PBEsol run on Nb4CoSi (space group P4/mcc, #124), (211) surface plane, spin-paired calculation finished: E_surf = 2.6 J m-2